Simulation summary

r2SCAN+D3(BJ) predicts that C2N4O4Te3 in #15 (-2.4% [010] uniaxial strain) has an energy difference ΔE with respect to the unstrained lattice of 1.725 meV per atom and a σ_uniaxial (tensile > 0) of -1.367 GPa.

DFT (r2SCAN) gives CdSn4Se5 in #87 (+1.5% (001) biaxial strain) (remark: doubtful: the cells may differ in a second way, such as a distortion that only some of them made, so their differences needn't come from the stated change) an energy difference ΔE with respect to the unstrained lattice of 2.117 meV per atom and an average in-plane normal stress (+ tensile, − compressive) of 1.526 GPa.

PET-OMat-S (machine-learned potential) predicts that PdNiSn2 in #99 (+3% (001) biaxial strain) has an energy difference ΔE with respect to the unstrained lattice of 14.09 meV per atom and an average in-plane normal stress (+ tensile, − compressive) of 3.992 GPa.

r2SCAN+D3(BJ) predicts that InGa4AlN6 in P3 (-0.5% uniaxial strain along [0001]) has an energy difference ΔE with respect to the unstrained lattice of 0.324 meV per atom and a σ_uniaxial (tensile > 0) of -1.601 GPa.

PET-OMAD-S (machine-learned potential) gives TaNbN in #8 (-1.5% (001) biaxial strain) an energy difference ΔE with respect to the unstrained lattice of 6.809 meV per atom and an average in-plane normal stress (+ tensile, − compressive) of -5.646 GPa.

rigid-ion Morse (force field) gives Ti3SnO8 in #3 (-0.75% [100] uniaxial strain) an energy difference ΔE with respect to the unstrained lattice of 0.466 meV per atom and a σ_uniaxial (tensile > 0) of -1.835 GPa.

MACE-MPA-0 (machine-learned potential) gives Ba4NiBiO8 in #65 (+3% [001] uniaxial strain) an energy difference ΔE with respect to the unstrained lattice of 4.504 meV per atom and a σ_uniaxial (tensile > 0) of 2.753 GPa.

SevenNet-l3i5 (machine-learned potential) gives CsRbNbCl4Br2 in #119 (uniaxial ε_[001] = +3%, ε⊥ = 0) an energy difference ΔE with respect to the unstrained lattice of 1.135 meV per atom and a σ_uniaxial (tensile > 0) of 0.343 GPa.

r2SCAN+SOC gives RbUO3Cl in #11 (+3% [100] uniaxial strain) an energy difference ΔE with respect to the unstrained lattice of 2.475 meV per atom and a σ_uniaxial (tensile > 0) of 1.219 GPa.

DFT-PBEsol predicts that Sr2CdGeN in P21/m (-2% biaxial strain in the (001) plane) (remark: doubtful) has an energy difference ΔE with respect to the unstrained lattice of 6.166 meV per atom.

DFT (r2SCAN) predicts that potassium hexafluoroaluminate in #225 (-1% (001) biaxial strain) has an energy difference ΔE with respect to the unstrained lattice of 1.756 meV per atom and an average in-plane normal stress (+ tensile, − compressive) of -1.311 GPa.

hybrid DFT (HSE06) gives TaV7 in #139 (+3% shear deformation between [001] and [100]) (remark: doubtful: the k-mesh, or the interpolation on it, may be too coarse) an energy difference ΔE with respect to the unstrained lattice of -1.924 meV per atom and a shear stress component of -1.011 GPa.

SevenNet-0 (machine-learned potential) predicts that Ru2Ir3Co in #38 (+1% [100] uniaxial strain) has an energy difference ΔE with respect to the unstrained lattice of 1.066 meV per atom and a σ_uniaxial (tensile > 0) of 2.427 GPa.

DFT (r2SCAN) predicts that K4Cd4As2BiSb in #107 (-2.4% (110) biaxial strain) has an energy difference ΔE with respect to the unstrained lattice of 6.934 meV per atom and an average in-plane normal stress (+ tensile, − compressive) of -1.612 GPa.

DFT-PBEsol gives RbKCu4Cl4I2 in #6 (+4.5% (100) biaxial strain) an energy difference ΔE with respect to the unstrained lattice of 4.510 meV per atom and an average in-plane normal stress (+ tensile, − compressive) of 0.596 GPa.

DFT (r2SCAN) gives V3Cr5 in #123 ((110) plane strained biaxially by +2%, remaining dimensions unchanged) (remark: doubtful) an energy difference ΔE with respect to the unstrained lattice of 15.69 meV per atom.

SevenNet-0+D3(BJ) (machine-learned potential) predicts that ordered W0.75Mo0.25S2 in #44 (-1% (010) biaxial strain) has an energy difference ΔE with respect to the unstrained lattice of 3.151 meV per atom and an average in-plane normal stress (+ tensile, − compressive) of -2.996 GPa.

PET-OMat-S (machine-learned potential) gives tetragonal yttrium dicarbide (-1% [110] uniaxial strain) an energy difference ΔE with respect to the unstrained lattice of 0.827 meV per atom and a σ_uniaxial (tensile > 0) of -1.926 GPa.

DFT (r2SCAN) predicts that Ba2AgSbO6 in #87 (+2.4% [001] uniaxial strain) has an energy difference ΔE with respect to the unstrained lattice of 1.951 meV per atom and a σ_uniaxial (tensile > 0) of 1.781 GPa.

DFT (r2SCAN) gives Hf11Ru in #71 ((010) plane strained biaxially by -3.6%, remaining dimensions unchanged) (remark: doubtful) an energy difference ΔE with respect to the unstrained lattice of 46.66 meV per atom.

DFT (r2SCAN) predicts that Si7Ge2Sn5 in #160 (-0.8% (10-10) biaxial strain) has an energy difference ΔE with respect to the unstrained lattice of 1.601 meV per atom and an average in-plane normal stress (+ tensile, − compressive) of -1.197 GPa.

DFT-PBEsol gives hafnium orthosilicate in #65 ((010) plane strained biaxially by +2.4%, remaining dimensions unchanged) (remark: doubtful: two programs disagree under PBEsol) an energy difference ΔE with respect to the unstrained lattice of 26.04 meV per atom.

DFT (r2SCAN) gives CdSnZn2Te4 in #82 (+1.5% (001) biaxial strain) an energy difference ΔE with respect to the unstrained lattice of 1.585 meV per atom and an average in-plane normal stress (+ tensile, − compressive) of 0.483 GPa.

SevenNet-l3i5 (machine-learned potential) predicts that CdHg3Zn3Te7 in #160 (-1.2% (0001) biaxial strain) has an energy difference ΔE with respect to the unstrained lattice of 2.182 meV per atom and an average in-plane normal stress (+ tensile, − compressive) of -0.879 GPa.

rev-vdW-DF2 gives In2GaTeSe2 in #8 (-2% [100] uniaxial strain) an energy difference ΔE with respect to the unstrained lattice of 2.079 meV per atom and a σ_uniaxial (tensile > 0) of -1.072 GPa.

PET-OMat-S (machine-learned potential) gives Ba3RhC3N3 in #176 (uniaxial ε_[11-20] = +1.6%, ε⊥ = 0) an energy difference ΔE with respect to the unstrained lattice of 1.565 meV per atom and a σ_uniaxial (tensile > 0) of 1.363 GPa.

PET-OMat-S (machine-learned potential) predicts that BaZrO3 in I4/mcm (+4.5% shear strain between [100] and [001]) (remark: doubtful) has an energy difference ΔE with respect to the unstrained lattice of 8.073 meV per atom and a shear stress component of 3.776 GPa.

PET-OMAD-S (machine-learned potential) gives Nb3VO10 in #1 (+0.8% (001) biaxial strain) an energy difference ΔE with respect to the unstrained lattice of 0.956 meV per atom and an average in-plane normal stress (+ tensile, − compressive) of 1.606 GPa.

DFT (r2SCAN) predicts that NaLi3Au4Br8 in R-3m (+1.2% biaxial strain in the (0001) plane) has an energy difference ΔE with respect to the unstrained lattice of 0.540 meV per atom and an average in-plane normal stress (+ tensile, − compressive) of 0.260 GPa.

MACE-MPA-0 (machine-learned potential) predicts that chromium monosilicide in #14 (uniaxial ε_[100] = -3%, ε⊥ = 0) has an energy difference ΔE with respect to the unstrained lattice of 10.64 meV per atom and a σ_uniaxial (tensile > 0) of -9.630 GPa.

SevenNet-l3i5 (machine-learned potential) predicts that Pd8SeS in P-4 (-0.8% uniaxial strain along [100]) has an energy difference ΔE with respect to the unstrained lattice of 0.323 meV per atom and a σ_uniaxial (tensile > 0) of -0.820 GPa.

hybrid DFT (HSE06) gives Ba3BiAs4 in #71 (+2.25% [001] uniaxial strain) an energy difference ΔE with respect to the unstrained lattice of 2.458 meV per atom and a σ_uniaxial (tensile > 0) of 1.072 GPa.